Compound & Symmetry & Case & Theory & sum of B atomic spin populations [electrons] & sum of Co atomic spin populations [electrons] & sum of N atomic spin populations [electrons] \\
\hline
BN & F-43m & Co on B's site, charge 0, spin 1, about Cs symmetry & r²SCAN on HSE06 geometries & 0.07 & 1.53 & 0.40 \\